NiAs-type PtSn in P6_3/mmc, +2.4% shear strain between [11-20] and [1-100]; DFT-PBEsol; DOS within ~0.2 eV of EF 0.367 states/eV per atom; average Fermi velocity 9.673 10⁵ m/s; strain energy 0.737 meV/atom; shear stress 0.542 GPa
In3Te2S2 in C2/m, on the lattice of Y3Te2S2; DFT-r2SCAN; DOS within ~0.2 eV of EF 0.234 states/eV per atom
InYPd5AsP in P4mm; DFT-r2SCAN; DOS within ~0.2 eV of EF 0.395 states/eV per atom
Ba2Pt in R-3m; DFT-r2SCAN; DOS within ~0.2 eV of EF 0.520 states/eV per atom; average Fermi velocity 4.602 10⁵ m/s
FeCoSn in P6_3/mmc; PBEsol+SOC; DOS within ~0.2 eV of EF 1.195 states/eV per atom; maximum local spin moment 2.506 μB; largest orbital moment magnitude on any atom 0.077 μB
MgCrFe2B4 in Pmmm; DFT (LDA); DOS within ~0.2 eV of EF 0.437 states/eV per atom; spin polarization ratio near the Fermi energy 6.41 %; maximum local spin moment 0.961 μB
Ca2Rh3Zn in R-3m, +1% uniaxial strain along [0001]; DFT-r2SCAN; DOS within ~0.2 eV of EF 0.810 states/eV per atom; strain energy 0.891 meV/atom; axial stress under uniaxial loading (tensile positive) 1.552 GPa
Ta2FeIr2CoAl2 in P-4m2; DFT-PBEsol; DOS within ~0.2 eV of EF 0.512 states/eV per atom; spin polarization ratio near the Fermi energy 54.00 %; maximum local spin moment 1.311 μB